Calculated properties

Within HSE06 on r2SCAN geometries, a Ga atom (bonded to 4 O; 3.69 Å from the defect) at an O vacancy (charge 0; the missing O was bonded to 3 Ga; nearest metals Ga at 1.5 Å, Ga at 1.6 Å, Ga at 2.3 Å, In at 3.5 Å and Ga at 3.7 Å) in amorphous In-Ga oxide (In:Ga = 1:5) (remark: such values missed their lab check; a learned potential made the glass) is found to have a quadrupole coupling C_Q of ⁷¹Ga of -16.9 MHz.